Calculated properties

- methylated amorphous SiO2 (a model of SiOCH), with 2.8 Si-CH3 and 1.4 OH per nm², reaction FC6H4NH2 → C6H5FN* + H* (by N-H scission, opening one of the surface's Si-O bonds), 1.45 nm² cell, gas at 10 Pa: transition-state theory on HSE06-D3(BJ)//r²SCAN+rVV10 (remark: r2SCAN+rVV10 missed its lab check on sticking probabilities; one patch of a glass that a learned potential made; the slab may have a lower form) Arrhenius activation energy of the reaction from the adsorbed state (250 °C) 1.36 eV, log10 of the rate constant of the reaction from the adsorbed state in s⁻¹ (250 °C) -0.8, log10 of the reverse rate constant in s⁻¹ (250 °C) 3.2, log10 of the forward rate per site in s⁻¹, ignoring the reverse reaction (250 °C) -5.2
- a-Al<sub>2</sub>O<sub>3</sub> (7.2 OH/nm²), reaction [C5H7O2]* + Mo(CO)6 → [C5H7O2]Mo(CO)5* + CO at a full inhibitor layer of acetylacetone (enol) (bound by Hacac + OH* → C5H7O2* + H2O; 3.6 per nm²), 1.11 nm² surface unit cell, gas-phase pressure of 10 Pa: transition-state theory on HSE06-D3(BJ)//r²SCAN+rVV10 (remark: not checked against measurements; one patch of a glass that a learned potential made; the slab has a lower form; with estimated vibrations) Arrhenius activation energy of the reaction from the adsorbed state (250 °C) 1.28 eV, log10 of the rate constant of the reaction from the adsorbed state in s⁻¹ (250 °C) 0.6, log10 of the reverse rate constant in s⁻¹ (250 °C) 9.1, log10 of the reaction probability per collision (250 °C) -12.1
- amorphous Si<sub>3</sub>N<sub>4</sub> with 4.3 NH<sub>2</sub> and 4.3 NH per 100 Å² of surface, reaction [C5HF6O2]* + RuO4 → [C5HF6O2]O2RuO2* at a full inhibitor layer of hexafluoroacetylacetone (enol) (bound by Hhfac + NH2* → C5HO2F6* + NH3; 1.7 per nm²), 1.16 nm² surface unit cell, gas-phase pressure of 10 Pa: transition-state theory on optB88-vdW//r²SCAN+rVV10 (remark: not checked against measurements; its edge-sharing tetrahedra may be unusually reactive; one patch of a glass that a learned potential made; the slab has a lower form; with estimated vibrations) Arrhenius activation energy of the reaction from the adsorbed state (250 °C) 0.51 eV, log10 of the rate constant of the reaction from the adsorbed state in s⁻¹ (250 °C) 6.9, log10 of the forward rate per site in s⁻¹, ignoring the reverse reaction (250 °C) 0.1
- clean Ru(0001) surface, reaction [C5H7O2]* + Ru(PhEt)(Et-chd) → [C5H7O2]Ru(PhEt)* + Et-chd (Ru(PhEt)(Et-chd) = (1-ethyl-1,4-cyclohexadiene)(ethylbenzene)ruthenium) at a full inhibitor layer of acetylacetone (enol) (bound by Hacac → C5H7O2* + ½ H2; 2.5 per nm²), 1.57 nm² surface unit cell, gas-phase pressure of 10 Pa: transition-state theory on optB88-vdW//r²SCAN+rVV10 (remark: not checked against measurements; from a constrained structure, not a true saddle; the constraint may raise the top; the true top may be higher; with estimated vibrations) Arrhenius activation energy of the reaction from the adsorbed state (250 °C) 2.52 eV, log10 of the rate constant of the reaction from the adsorbed state in s⁻¹ (250 °C) -9.2, log10 of the reaction probability per collision (250 °C) -17.5
- bare TiN(100), reaction RuCp2 → C10H9Ru* + H* (by C-H scission, on the surface's metal atoms; RuCp2 = bis(cyclopentadienyl)ruthenium) at a full inhibitor layer of 3-hexyne (bound by hexyne → C6H9* + ½ H2; 2.8 per nm²), 1.78 nm² cell, gas at 10 Pa: transition-state theory on r²SCAN+rVV10 (remark: not checked against measurements; a higher saddle may lie on the way; an unconfirmed saddle; its electronic state is in doubt; with estimated vibrations) Arrhenius activation energy of the reaction from the adsorbed state (250 °C) 2.73 eV, log10 of the prefactor of the reaction from the adsorbed state in s⁻¹ (250 °C) 12.8, log10 of the rate constant of the reaction from the adsorbed state in s⁻¹ (250 °C) -13.6
- a-HfO<sub>2</sub> (6.7 OH/nm²), reaction O-H* + HfI4 → O-HfI3* + HI at a full inhibitor layer of bis(dimethylamino)dimethylsilane (bound by SiMe2(NMe2)2 + H* → SiC4H12N* + C2H7N; 1.7 per nm²), less one molecule per cell,, 1.19 nm² surface unit cell, gas-phase pressure of 10 Pa: transition-state theory on HSE06-D3(BJ)//r²SCAN+rVV10 (remark: not checked against measurements; from a constrained structure, not a true saddle; one patch of a glass that a learned potential made; the top may be a constrained point on the way into the layer; with estimated vibrations) Arrhenius activation energy of the reaction from the adsorbed state (250 °C) 0.16 eV, log10 of the rate constant of the reaction from the adsorbed state in s⁻¹ (250 °C) 11.9, log10 of the reaction probability per collision (250 °C) 0.0
- bare W(110), reaction Hf(OtBu)4 → C16H35HfO4* + H* (by C-H scission; Hf(OtBu)4 = tetrakis(tert-butoxo)hafnium), 1.48 nm² cell, gas at 10 Pa: transition-state theory on rev-vdW-DF2//r²SCAN+rVV10 (remark: this method missed its lab check on sticking probabilities) Arrhenius activation energy of the reaction from the adsorbed state (250 °C) 0.34 eV, log10 of the rate constant of the reaction from the adsorbed state in s⁻¹ (250 °C) 10.0, log10 of the reverse rate constant in s⁻¹ (250 °C) 4.1, log10 of the reaction probability per collision (250 °C) 0.0
- clean Cu(111) surface, reaction RuO4 → RuO3* + O* at a full inhibitor layer of diethyl sulfide (bound by Et2S → C4H9S* + ½ H2; 2.7 per nm²), 1.48 nm² surface unit cell, gas-phase pressure of 10 Pa: transition-state theory on r²SCAN+rVV10 (remark: not checked against measurements; from a constrained structure, not a true saddle; the inhibitors move aside, over an unknown barrier; with estimated vibrations) Arrhenius activation energy of the reaction from the adsorbed state (250 °C) 0.63 eV, log10 of the prefactor of the reaction from the adsorbed state in s⁻¹ (250 °C) 13.2, log10 of the rate constant of the reaction from the adsorbed state in s⁻¹ (250 °C) 7.1, log10 of the reverse rate constant in s⁻¹ (250 °C) 10.7, log10 of the forward rate per site in s⁻¹, ignoring the reverse reaction (250 °C) 4.3
- clean Mo(110) surface, reaction Hacac → C5H7O2* + H* (by C-H scission; Hacac = acetylacetone (enol)), 1.12 nm² surface unit cell, gas-phase pressure of 10 Pa: transition-state theory on optB88-vdW//r²SCAN+rVV10 (remark: r2SCAN+rVV10 missed its lab check on sticking probabilities) Arrhenius activation energy of the reaction from the adsorbed state (250 °C) 0.14 eV, log10 of the rate constant of the reaction from the adsorbed state in s⁻¹ (250 °C) 11.9, log10 of the reverse rate constant in s⁻¹ (250 °C) 5.5, log10 of the reaction probability per collision (250 °C) 0.0
- amorphous Ta2O5 with 4.7 OH per nm², reaction O-H* + MoO2Cl2 → O-MoO2Cl* + HCl at a full inhibitor layer of trimethoxy(propyl)silane (bound by Si(nPr)(OMe)3 + H* → SiC5H13O2* + CH4O; 1.6 per nm²), less one molecule per cell,, 1.27 nm² cell, gas at 10 Pa: transition-state theory on r²SCAN+rVV10 (remark: not checked against measurements; an unconfirmed saddle; one patch of a glass that a learned potential made; the slab has a lower form; with estimated vibrations) Arrhenius activation energy of the reaction from the adsorbed state (400 °C) 0.61 eV, log10 of the prefactor of the reaction from the adsorbed state in s⁻¹ (400 °C) 13.2, log10 of the rate constant of the reaction from the adsorbed state in s⁻¹ (400 °C) 8.7, log10 of the reaction probability per collision (400 °C) -0.9